hexagonal La3FeInS7 (space group P6_3, No. 173), (10-10) surface, outermost layer half a layer of Fe, subsurface S, S, S, La, LaS, InS, La, S, S, S, S, La, InS, LaS, La, S, S, S, 2 Fe and S, from the bulk band edges
functional: r2SCAN
electron affinity: 4.14 eV

α-Al2O3 (space group R-3c, No. 167), Hf-on-Al substitution next to a C-on-Al substitution
functional: r2SCAN
remark: C_Al–Hf_Al(-2) has rearranged away from the named sites; C_Al–Hf_Al(-3) has rearranged away from the named sites; the host may rearrange around C_Al–Hf_Al(-3)
transition level above valence band (-2/-3): 5.36 eV

orthorhombic Sr3V2H2O5 (space group Immm, No. 71), (001) surface, outermost layer O, subsurface Sr
functional: r2SCAN
surface energy: 0.75 J/m2

MgIn2O4 (space group P4122), (001) surface, ending in half a plane of In over O, MgInO3, In, MgInO3, O, In and MgInO4, from the bulk band edges
functional: r2SCAN
electron affinity: 4.34 eV

Gd4Zr3O12 (space group P1), (21-3) surface, ending in Gd4Zr3O9 over 3 O, from the bulk band edges
functional: HSE06
electron affinity: 0.84 eV

InP, missing P atom next to a Si-on-In substitution
functional: r2SCAN
binding energy (positive if they attract) (Si_In(+1) + v_P(+2) → Si_In–v_P(+3)): -0.60 eV
binding energy (positive if they attract) (Si_In(+1) + v_P(+1) → Si_In–v_P(+2)): -0.62 eV
binding energy (positive if they attract) (Si_In(+1) + v_P(0) → Si_In–v_P(+1)): -0.04 eV
binding energy (positive if they attract) (Si_In(+1) + v_P(-1) → Si_In–v_P(0)): 0.09 eV

ErTiSi (space group P4/nmm), (100) surface, ending in ErTiSi over ErTiSi
functional: r2SCAN
remark: 4f moments left out
moment within spheres of topmost atoms (Ti): 0.84 μB

monoclinic CaMnF5 (space group C2/c, No. 15), (10-2) surface, outermost layer F, subsurface CaMnF3
functional: r2SCAN+U
filled surface states above valence top: 0.26 eV
tensile surface stress averaged over directions: 0.3 N/m

cubic CaF2, H interstitial defect next to a La-on-Ca substitution
functional: HSE06
binding energy (positive if they attract) (La_Ca(+1) + H_i(-1) → La_Ca–H_i(0)): 1.00 eV

Sr2PtGe (space group P21/m), (001) surface, ending in Sr over Ge
functional: r2SCAN
surface energy: 0.76 J/m2

Hf5S8 (space group R-3m)
functional: r2SCAN
calculated band gap: 0.00 eV

PtGe2 (space group Pnnm), dilute As solute
functional: r2SCAN
remark: it replaces Ge
heat of solution at saturation: 0.17 eV
change of volume: 0.1 Å³ per solute atom

orthorhombic CaZr2TeO8 (space group Cmmm, No. 65), H interstitial defect, in the growth that favours it most
functional: r2SCAN with HSE06 band edges
remark: further charges may be stable
formation energy with Fermi level at valence band top (charge +1): -1.93 eV
formation energy with Fermi level at valence band top (charge -1): 4.34 eV

orthorhombic Ba4RhSbO8 (space group Cmmm, No. 65), N-on-O substitution, site 8o at 0.25 0 0.26, in the growth that favours it most
functional: r2SCAN with HSE06 band edges
formation energy with Fermi level in mid gap: 2.87 eV

monoclinic C12H10Li2N4O10 (space group P2_1/m, No. 11)
functional: r2SCAN+rVV10
layer thickness between outermost nuclei: 8.97 Å
layer spacing in the crystal: 8.25 Å
shortest contact between layers: 2.08 Å

tetragonal Cu2AlBSe4 (space group I-4, No. 82), Mg-on-Al substitution, in the growth that favours it most
functional: r2SCAN with HSE06 band edges
formation energy with Fermi level at valence band top (charge 0): 0.95 eV
formation energy with Fermi level at valence band top (charge -1): 1.05 eV

orthorhombic MgScGaO4 (space group Imma, No. 74), Li-on-Mg substitution
functional: r2SCAN with HSE06 band edges
remark: further charges may be stable
transition level above valence band (0/-1): 1.35 eV
transition level below conduction band (0/-1): 3.43 eV

m-HfO2, native O interstitial next to a Si-on-Hf substitution
functional: HSE06
binding energy (positive if they attract) (Fermi level at the host's own trapped hole's level): 0.25 eV
binding energy (positive if they attract) (Fermi level at mid-gap): 0.96 eV
binding energy (positive if they attract) (between neutral defects): 0.96 eV

monoclinic ordered Hg0.5Zn0.5S (space group Cm, No. 8), S-on-Zn antisite defect, site 2a at 0.49 0 0.48
functional: HSE06
transition level above valence band (+4/+3): 0.09 eV
transition level below conduction band (+4/+3): 1.43 eV
transition level above valence band (+1/0): 0.59 eV
transition level below conduction band (+1/0): 0.93 eV

triclinic Rb4B9S9 (space group P-1, No. 2), (001) surface, outermost layer Rb, subsurface S, from the bulk band edges
functional: r2SCAN
ionization potential: 4.33 eV

diamond cubic Si (space group Fd-3m), Sn on Si's site next to interstitial Li
functional: HSE06
binding energy (positive if they attract) (Fermi level at the valence band's top): 0.06 eV
binding energy (positive if they attract) (Fermi level at mid-gap): 0.06 eV
binding energy (positive if they attract) (Fermi level at the conduction band's bottom): 0.06 eV
binding energy (positive if they attract) (between neutral defects): 0.06 eV

Cu2MgSnTe4 (space group I-4), Te vacancy, in the growth that favours it most
functional: r2SCAN+rVV10 with HSE06 band edges
remark: further charges may be stable
formation energy with Fermi level at valence band top (charge 0): 1.71 eV

SnSTe (25% Te) (space group Pnma, No. 62), random mixed crystal
functional: r2SCAN+rVV10
formation energy: -0.43 eV/atom

monoclinic Sr2ScSbO6, missing O atom, site 4e at 0.31 0.23 0.03
functional: r2SCAN with HSE06 band edges
remark: further charges may be stable
zero phonon line (electron capture at charge +1): 3.08 eV
relaxation energy (electron capture at charge +1): 1.30 eV
mean phonon energy (electron capture at charge +1): 60 meV
lower bound on the Huang Rhys factor (electron capture at charge +1): 21.8
classical barrier to nonradiative capture (electron capture at charge +1): 0.61 eV
emission peak if radiative (electron capture at charge +1): 1.78 eV

tetragonal Zn2SnGeN4 (space group I-4, No. 82), (101) surface, outermost layer half a layer of Zn, subsurface N and Zn, from the bulk band edges
functional: r2SCAN
electron affinity: 4.93 eV

YGa6 (space group P4/nbm), (100) surface, ending in half a plane of YGa2 over 2 Ga
functional: r2SCAN
tensile surface stress averaged over directions: 0.3 N/m

rhombohedral NiPt2Ag (space group R-3m, No. 166), (10-11) surface, outermost layer half a layer of Ag, subsurface Pt
functional: r2SCAN
surface energy: 1.66 J/m2

Mo(Se0.1165Te0.8835)2 (space group P6_3/mmc, No. 194), random mixed crystal
functional: HSE06
gaps to the conduction edge at other points (K): 1.38 eV

orthorhombic Sc3GeS2 (space group Immm, No. 71), (011) surface, outermost layer S, subsurface Sc and S and, on the other side, outermost layer Sc, subsurface Ge
functional: r2SCAN
mean surface energy: 1.22 J/m²
mean tensile surface stress averaged over directions: 0.8 N/m

trigonal MnFeGe (space group P-3m1, No. 164), Fe–Mn antisite pair, charge: 0
functional: r2SCAN
energy to exchange two nearby atoms: 0.33 eV

orthorhombic CuP2Se (space group Pbca, No. 61)
functional: r2SCAN+rVV10
exfoliation energy: 26.8 meV/Å²
exfoliation energy: 61 meV/atom
layer ionisation energy: 5.49 eV
layer electron affinity: 4.25 eV

Na2RuO3 (space group C2/c), (010) surface, ending in half a plane of Na2Ru2 over 2 O
functional: r2SCAN
surface energy: 1.31 J/m2